Calculated properties

Task: estimate the rev-vdW-DF2 result for Cu(CH3CH(CH3)NC(CH3)NC(CH3)CH3) adsorbed on Al/Cu-terminated θ-CuAl2(101) (remark: this method missed its lab check).
Answer: formation energy (against Cu(s), CH4(g), NH3(g) and H2(g)) 5.86 eV

Task: estimate the RPBE//r2SCAN+rVV10 result for the reaction C2H5* → H* + C2H4(g) (β-hydride elimination; the group's β H atom goes to a surface As atom that is three or more bonds from its site) at two bonded surface atoms (In-C2H5 and bare As) on otherwise uncovered (110) surface of InAs (lateral cell area of 1.57 nm²) (remark: not checked against measurements).
Answer: desorption energy of the gaseous product -0.10 eV

Task: estimate the optB88-vdW on rev-vdW-DF2 geometries result for an ordered monolayer of the thiol C6H5F9S (R-SH → RS* + ½ H2, R = 1H,1H,2H,2H-perfluorohexyl) on (111) face of bare iridium (packing density 2.62 molecules/nm², 1 per supercell) (remark: not checked against measurements; noisy by about 0.05 eV).
Answer: work function of the uncoated surface 5.77 eV

Q: What does HSE06 on r2SCAN+rVV10 geometries give for an α-In2Se3-type monolayer of GaInSe3 (Se-Ga-Se-In-Se from the bottom) (the polar form is the one with its fourfold metal below, in the reversed form with its fourfold metal above, on the polar form's lattice) (remark: not checked against measurements)?
A: The energy relative to the polar form is 417.80 meV per 5-atom cell and the electrostatic potential step (vacuum above minus below) is 1.188 V.

Q: What does HSE06 ΔSCF on r2SCAN+rVV10 geometries give for a surface O atom (bonded to Si, and to Si of the adsorbate; 0.3 Å below the adsorbate-free surface's top heavy atom) beside the adsorbed product of the step O-SiMe2Cl* + O3 → O-SiMeCl(OOOMe)* (earlier: SiMe2Cl2 binds at O-H and loses Cl as HCl) on low-cristobalite SiO2 (101) facet terminated by single silanols at 4.9/nm² (areal coverage of 0.61 per square nanometer) (remark: its lab check passed, but had no case like this; the product may have lower forms)?
A: The core-level O 1s binding energy (from the vacuum level of the adsorbate-free surface, calibrated to one measured line) is 537.96 eV and the core-level O 1s binding-energy shift (relative to the substrate's own line) is 0.01 eV.

Q: What does PBE0-D3(BJ)//ωB97X-D3(BJ) give for the association complex formed by Co(CH2CHCH2)(CO)3 and Al(C2H5)3 in the gas phase before they exchange ligands to yield Co(C2H5)(CO)3 and Al(CH2CHCH2)(C2H5)2 (2S+1 = 1) (remark: not checked against measurements)?
A: The enthalpy at 298 K relative to the separated reactants is -26.3 kJ/mol.

Q: What does transition-state theory on HSE06-D3(BJ)//r2SCAN+rVV10 with a ωB97M-V cluster correction give for the etch step (*Ge)3GeBr + NH3(g) → (*Ge)3Ge(NH2) + HBr(g) (NH3 replacing Br) on Ge(111) covered by 1 ML Br (one per top Ge atom) (A = 1.25 nm² per surface cell) (remark: r2SCAN+rVV10 missed its lab check on barriers; a higher saddle may lie on the way; other bonds change too)?
A: The log10 of the rate of crossing the barrier in s⁻¹ (from the gas at 1 Torr, per free site, 25 °C) is -15.9, the log10 of the rate of crossing the barrier in s⁻¹ (from the gas at 1 Torr, per free site, 250 °C) is -8.5, the log10 of the rate of crossing the barrier in s⁻¹ (from the gas at 1 Torr, per free site, 600 °C) is -4.5 and the log10 of the rate constant of crossing the barrier in s⁻¹ (from the adsorbed state, 25 °C) is -9.1.

Q: What does PBE0-D3(BJ)/SMD//B3LYP-D4 give for the aqueous cleavage of the Si-H bond of Si-H on the dimer of a nine-atom cage cut from Si(100) and capped with H (a cluster model of silicon) by acid hydrolysis with H3O⁺ (direct reaction in 1 M etchant without forming an adduct, 3 extra explicit solvent waters) (remark: this method missed its lab check; the change with temperature is unreliable; probably too high, as the hydronium must stay beside the bond)?
A: The log10 of the Eyring rate per bond in s⁻¹ (80 °C, 1 mol/L of etchant) is -12.9 and the log10 of the Eyring rate per bond in s⁻¹ (160 °C, 1 mol/L of etchant) is -9.9.

Q: What does r2SCAN+rVV10//rev-vdW-DF2 give for Mo(CH3NCH2)(N(CH3)2) adsorbed on Mo/Si-terminated tetragonal MoSi2(110) (remark: the same calculation in rev-vdW-DF2 missed its lab check)?
A: The formation energy (against Mo(s), CH4(g), NH3(g) and H2(g)) is 3.21 eV.

Q: What does RPBE on r2SCAN geometries give for Ge diffusion via vacancies in CMo2 (Pbcn) (replacing molybdenum, paired with a molybdenum vacancy, with a < c < b) (remark: the same calculation in r2SCAN missed its lab check)?
A: The activation energy of diffusion at a fixed vacancy concentration is 2.29 eV.

Q: What does LAK on r2SCAN geometries give for a Zn atom (neighbours O at 1.94, 1.97, 1.99 and 2.10 Å; nearest metal Zn at 2.93 Å; 3.66 Å from the defect) at interstitial H (charge +1; as a hydroxyl; nearest metals Ga at 2.3 Å, Zn at 2.3 Å, Zn at 2.7 Å, Ga at 2.8 Å and In at 3.0 Å) in low-density amorphous InGaZnO4 (5.53 g/cm³) (remark: such values missed their lab check; a learned potential made the glass; the sign means little, as η is near 1)?
A: The quadrupole coupling C_Q of ⁶⁷Zn is 21.3 MHz and the field-gradient asymmetry η is 0.92.

Q: What does RPBE//rev-vdW-DF2 give for CHOH adsorbed on Rh(211) precovered with 2.8 CH2CHCH2 per nm² (1.07 nm² cell) (remark: the same calculation in rev-vdW-DF2 missed its lab check on clean surfaces)?
A: The formation energy (against CH4(g), H2O(g) and H2(g)) is 2.13 eV.

Task: estimate the r2SCAN meta-GGA result for an O atom (bonded to 2 In and 2 Zn; 2.98 Å from the defect) at interstitial H (charge -1; as H on metal; nearest metals In at 1.8 Å, In at 2.3 Å, In at 2.5 Å, In at 3.1 Å and In at 3.1 Å) in indium zinc oxide (amorphous, 5 In per 1 Zn) (remark: not checked against measurements; a learned potential made the glass; usually not the lowest form at this charge; includes a lasting rearrangement of the glass; without the cell's charged background, about 0.2 eV higher per unit of positive charge; with the core hole its sign may differ).
Answer: initial-state O 1s binding-energy shift (relative to its element's mean in the defect-free film) -0.45 eV and initial-state O 1s binding-energy shift (relative to the same atom without the defect) -0.19 eV

Task: estimate the PBEsol ΔSCF on r2SCAN+rVV10 geometries result for an As atom (bonded to 3 H, and to Hf of the surface) of intact adsorbed AsH3 on HfO2(-111) (monoclinic, fluorinated, F coverage 18.3 nm⁻²) (areal coverage of 0.76 per square nanometer) (remark: its lab check passed, but had no case like this; the surface is metastable, as it has a lower form; its calibration, in a metal, may not carry over; a bond of the surface opens).
Answer: core-level As 3d5/2 binding energy (from the vacuum level of the adsorbate-free surface, calibrated to one measured line) 49.07 eV

Q: What does RPBE on r2SCAN geometries give for dissolved Sb in RuTi (Pm-3m) (Δμ_i ≤ 0 and vacancy E_f ≥ 0 as the only bounds on the rich limits, no limits from other compounds) (remark: the same calculation in r2SCAN missed its lab check; this route is in doubt)?
A: The equilibrium activation energy of diffusion by Ru vacancies, from its most stable site (Ru-rich) is 8.71 eV and the equilibrium activation energy of diffusion by Ru vacancies, from its most stable site (Ti-rich) is 4.71 eV.

Task: estimate the PBEsol on rescaled r2SCAN geometries result for O migration by the interstitial mechanism in CoSi2 (Fm-3m) (remark: not checked against measurements; one hop wasn't confirmed by a DFT saddle, so a barrier may be higher).
Answer: migration barrier for diffusion in three dimensions (without zero-point energy) 0.98 eV and migration barrier for diffusion in three dimensions (with zero-point energy from r2SCAN) 0.97 eV